Within DFT (PBEsol), Lu2OS2 (P2_1/c, no. 14) (under 10 GPa) is found to have a theoretical band gap of 2.30 eV.
InB3P3As (Cm, no. 8) (under 2 GPa) was studied in r2SCAN+rVV10, where its theoretical band gap equals 0.00 eV.
Ag2TiSe3 (Cmc2_1, no. 36) was studied in DFT (r2SCAN), where its theoretical band gap equals 0.42 eV.
Within WC, MnTi2Se4 (C2/m) (spins 120° spiral) is found to have a theoretical band gap of 0.00 eV.
Within hybrid DFT (HSE06), KSrBi (P4/nmm) is found to have a theoretical band gap of 1.15 eV.
ScIn2Al2N5 (R3m, no. 160) (R3m-type order, 10% pairs of dissimilar atoms) was studied in hybrid DFT (HSE06), where its theoretical band gap equals 1.43 eV.
NaSrSbCl6 (P312) (on the lattice of NaCaSbCl6) was studied in DFT (PBEsol), where its theoretical band gap equals 3.29 eV.
Lu4ZrAg5 (P4/mmm, no. 123) was studied in HSE12s, where its theoretical band gap equals 0.00 eV.
Within DFT-LDA, pyrite platinum pernitride is found to have a theoretical band gap of 1.74 eV.
Within DSH, Ga2S2Te (I4_1md, no. 109) is found to have a theoretical band gap of 3.49 eV.
Within hybrid DFT (HSE06), K2In2S3Te (C2, no. 5) (ε_biax = -1% in the (010) plane) is found to have a theoretical band gap of 2.81 eV.
Within DFT (r2SCAN), Al2Bi2Se5 (P-3m1, no. 164) (in the unit cell of In2Bi2Se5) is found to have a theoretical band gap of 0.00 eV.